Calculations on 1T-Sc2CCl2 (scheme: MBD-FI, parts: layers) with HSE06+MBD-FI (on r2SCAN+rVV10's structures) yield a HSE06+MBD-FI exfoliation energy of 14.5 meV Å⁻².